r2SCAN+rVV10 run on glassy Ge₁₂Sb₃₄Se₅₄ (remark: a learned potential made the glass; this method failed its lab check; its conductivities tend to be low) finished: thermal conductivity (Allen-Feldman, 600 K) = 0.157 W/m-K
r2SCAN+rVV10 run on glassy AlHfOxNy (Al:Hf = 73:27, O:N = 53:47) (remark: a learned potential made the glass; this method failed its lab check; its conductivities tend to be low) finished: thermal conductivity (Allen-Feldman, 100 K) = 0.365 W/m-K, thermal conductivity (Allen-Feldman, 150 K) = 0.572 W/m-K, thermal conductivity (Allen-Feldman, 200 K) = 0.739 W/m-K, thermal conductivity (Allen-Feldman, 250 K) = 0.867 W/m-K, thermal conductivity (Allen-Feldman, 400 K) = 1.09 W/m-K, thermal conductivity (Allen-Feldman, 500 K) = 1.16 W/m-K
r2SCAN+rVV10 run on amorphous La43Al37Hf20 oxide (remark: a learned potential made the glass; this method failed its lab check; its conductivities tend to be low) finished: thermal conductivity (Allen-Feldman, 100 K) = 0.381 W/m-K, thermal conductivity (Allen-Feldman, 150 K) = 0.522 W/m-K, thermal conductivity (Allen-Feldman, 200 K) = 0.623 W/m-K, thermal conductivity (Allen-Feldman, 250 K) = 0.695 W/m-K, thermal conductivity (Allen-Feldman, 400 K) = 0.809 W/m-K, thermal conductivity (Allen-Feldman, 500 K) = 0.844 W/m-K
r2SCAN+rVV10 run on glassy Si₀.₆₇Ti₀.₂Li₀.₁₃O₁.₈₀₅ (remark: a learned potential made the glass; this method failed its lab check; its conductivities tend to be low) finished: thermal conductivity (Allen-Feldman, 100 K) = 0.457 W/m-K, thermal conductivity (Allen-Feldman, 150 K) = 0.629 W/m-K, thermal conductivity (Allen-Feldman, 200 K) = 0.748 W/m-K, thermal conductivity (Allen-Feldman, 250 K) = 0.834 W/m-K, thermal conductivity (Allen-Feldman, 400 K) = 0.986 W/m-K, thermal conductivity (Allen-Feldman, 500 K) = 1.04 W/m-K
r2SCAN+rVV10 run on glassy Si–B–H (39 at.% Si, 45 at.% B and 16 at.% H, 1.946 g/cc) (remark: a learned potential made the glass; this method failed its lab check; its conductivities tend to be low) finished: thermal conductivity (Allen-Feldman, 600 K) = 0.584 W/m-K
r2SCAN+rVV10 run on amorphous Hf78Ba22 oxide (remark: a learned potential made the glass; this method failed its lab check; its conductivities tend to be low) finished: thermal conductivity (Allen-Feldman, 100 K) = 0.361 W/m-K, thermal conductivity (Allen-Feldman, 150 K) = 0.476 W/m-K, thermal conductivity (Allen-Feldman, 200 K) = 0.561 W/m-K, thermal conductivity (Allen-Feldman, 250 K) = 0.623 W/m-K, thermal conductivity (Allen-Feldman, 400 K) = 0.723 W/m-K, thermal conductivity (Allen-Feldman, 500 K) = 0.753 W/m-K
r2SCAN+rVV10 run on glassy Zn₀.₇₅Si₀.₁₇Sn₀.₀₈O₁.₂₅ (remark: a learned potential made the glass; this method failed its lab check; its conductivities tend to be low) finished: thermal conductivity (Allen-Feldman, 100 K) = 0.435 W/m-K, thermal conductivity (Allen-Feldman, 150 K) = 0.550 W/m-K, thermal conductivity (Allen-Feldman, 200 K) = 0.623 W/m-K, thermal conductivity (Allen-Feldman, 250 K) = 0.673 W/m-K, thermal conductivity (Allen-Feldman, 400 K) = 0.749 W/m-K, thermal conductivity (Allen-Feldman, 500 K) = 0.773 W/m-K
r2SCAN+rVV10 run on glassy Hf₀.₄₇Si₀.₃₁Zr₀.₁₃Mg₀.₀₉O₁.₉₁ (remark: a learned potential made the glass; this method failed its lab check; its conductivities tend to be low) finished: thermal conductivity (Allen-Feldman, 600 K) = 0.902 W/m-K
r2SCAN+rVV10 run on amorphous Al60Mg34Zr6 oxide (remark: a learned potential made the glass; this method failed its lab check; its conductivities tend to be low) finished: thermal conductivity (Allen-Feldman, 600 K) = 1.72 W/m-K
r2SCAN+rVV10 run on glassy LaHfOxNy (La:Hf = 92:8, O:N = 92:8) (remark: a learned potential made the glass; this method failed its lab check; its conductivities tend to be low) finished: thermal conductivity (Allen-Feldman, 600 K) = 0.790 W/m-K
r2SCAN+rVV10 run on amorphous Nb62Ti20Si7Te11 oxide (remark: a learned potential made the glass; this method failed its lab check; its conductivities tend to be low) finished: thermal conductivity (Allen-Feldman, 600 K) = 0.927 W/m-K
r2SCAN+rVV10 run on glassy Ga₀.₉₄Hf₀.₀₆O₁.₅₃ (remark: a learned potential made the glass; this method failed its lab check; its conductivities tend to be low) finished: thermal conductivity (Allen-Feldman, 600 K) = 1.04 W/m-K
r2SCAN+rVV10 run on amorphous Zr45Hf36Mg19 oxide (remark: a learned potential made the glass; this method failed its lab check; its conductivities tend to be low) finished: thermal conductivity (Allen-Feldman, 600 K) = 1.08 W/m-K
r2SCAN+rVV10 run on glassy La₀.₆₄Ti₀.₃₆O₁.₆₈ (remark: a learned potential made the glass; this method failed its lab check; its conductivities tend to be low) finished: thermal conductivity (Allen-Feldman, 600 K) = 0.880 W/m-K
r2SCAN+rVV10 run on glassy Ge₄₉Sb₇Se₂₂Te₂₂ (remark: a learned potential made the glass; this method failed its lab check; its conductivities tend to be low) finished: thermal conductivity (Allen-Feldman, 100 K) = 0.163 W/m-K, thermal conductivity (Allen-Feldman, 150 K) = 0.172 W/m-K, thermal conductivity (Allen-Feldman, 200 K) = 0.176 W/m-K, thermal conductivity (Allen-Feldman, 250 K) = 0.178 W/m-K, thermal conductivity (Allen-Feldman, 400 K) = 0.180 W/m-K, thermal conductivity (Allen-Feldman, 500 K) = 0.181 W/m-K
r2SCAN+rVV10 run on glassy SiAlOxNy (Si:Al = 66:34, O:N = 89:11) (remark: a learned potential made the glass; this method failed its lab check; its conductivities tend to be low) finished: thermal conductivity (Allen-Feldman, 100 K) = 0.449 W/m-K, thermal conductivity (Allen-Feldman, 150 K) = 0.651 W/m-K, thermal conductivity (Allen-Feldman, 200 K) = 0.797 W/m-K, thermal conductivity (Allen-Feldman, 250 K) = 0.904 W/m-K, thermal conductivity (Allen-Feldman, 400 K) = 1.09 W/m-K, thermal conductivity (Allen-Feldman, 500 K) = 1.16 W/m-K
r2SCAN+rVV10 run on glassy Ge₀.₅Te₀.₃Sb₀.₁Sn₀.₁ (remark: a learned potential made the glass; this method failed its lab check; its conductivities tend to be low) finished: thermal conductivity (Allen-Feldman, 600 K) = 0.199 W/m-K
r2SCAN+rVV10 run on amorphous Si78Al22 oxynitride with 68% N (remark: a learned potential made the glass; this method failed its lab check; its conductivities tend to be low) finished: thermal conductivity (Allen-Feldman, 600 K) = 1.62 W/m-K
r2SCAN+rVV10 run on glassy Zn₀.₄₈In₀.₃₉Sn₀.₁₃O₁.₃₂ (remark: a learned potential made the glass; this method failed its lab check; its conductivities tend to be low) finished: thermal conductivity (Allen-Feldman, 100 K) = 0.465 W/m-K, thermal conductivity (Allen-Feldman, 150 K) = 0.603 W/m-K, thermal conductivity (Allen-Feldman, 200 K) = 0.698 W/m-K, thermal conductivity (Allen-Feldman, 250 K) = 0.762 W/m-K, thermal conductivity (Allen-Feldman, 400 K) = 0.858 W/m-K, thermal conductivity (Allen-Feldman, 500 K) = 0.886 W/m-K
r2SCAN+rVV10 run on amorphous Ta67Ga19Ba14 oxide (remark: a learned potential made the glass; this method failed its lab check; its conductivities tend to be low) finished: thermal conductivity (Allen-Feldman, 600 K) = 0.741 W/m-K
r2SCAN+rVV10 run on glassy As₂₃Se₃₆Te₄₁ (remark: a learned potential made the glass; this method failed its lab check; its conductivities tend to be low) finished: thermal conductivity (Allen-Feldman, 100 K) = 0.125 W/m-K, thermal conductivity (Allen-Feldman, 150 K) = 0.130 W/m-K, thermal conductivity (Allen-Feldman, 200 K) = 0.132 W/m-K, thermal conductivity (Allen-Feldman, 250 K) = 0.133 W/m-K, thermal conductivity (Allen-Feldman, 400 K) = 0.134 W/m-K, thermal conductivity (Allen-Feldman, 500 K) = 0.134 W/m-K
r2SCAN+rVV10 run on glassy Al₀.₈₇Mg₀.₁₃O₁.₄₃₅ (remark: a learned potential made the glass; this method failed its lab check; its conductivities tend to be low) finished: thermal conductivity (Allen-Feldman, 600 K) = 1.86 W/m-K
r2SCAN+rVV10 run on amorphous 24.2Nb₂O₅–41HfO₂–34.8ZrO₂ (mol%) (remark: a learned potential made the glass; this method failed its lab check; its conductivities tend to be low) finished: thermal conductivity (Allen-Feldman, 600 K) = 1.03 W/m-K
r2SCAN+rVV10 run on glassy O₀.₅₇₁₄Ga₀.₂₈₅₇Zn₀.₁₄₂₉ (remark: a learned potential made the glass; this method failed its lab check; its conductivities tend to be low) finished: thermal conductivity (Allen-Feldman, 100 K) = 0.480 W/m-K, thermal conductivity (Allen-Feldman, 150 K) = 0.625 W/m-K, thermal conductivity (Allen-Feldman, 200 K) = 0.719 W/m-K, thermal conductivity (Allen-Feldman, 250 K) = 0.783 W/m-K, thermal conductivity (Allen-Feldman, 400 K) = 0.883 W/m-K, thermal conductivity (Allen-Feldman, 500 K) = 0.913 W/m-K